Computed values

AlBSb2 (R3m), Ge substituting for B, 1 in 7
functional: SevenNet-0 (machine-learned potential)
ΔE_sub: -0.93 eV

beta-HGaO₂, Sn atom occupying a Ga lattice site (Sn_Ga), 1 in every 8 substituted
functional: DFT-r2SCAN
ΔE_sub: 3.08 eV

Hf₂ZrTiN₄ (I4/mmm, no. 139), Se atom occupying a N lattice site (Se_N) (next to 2 Hf, 2 Ti and 2 Zr), 1 in every 16 substituted
functional: SevenNet-0 (machine-learned potential)
ΔE_sub: 4.00 eV

Ta₅Si₃ (Fmmm, no. 69), Sb atom occupying a Si lattice site (Sb_Si) (9-fold site), 1 in every 12 substituted
functional: DFT-PBE
remark: doubtful: it includes the strain energy of another functional's geometry
ΔE_sub: 3.59 eV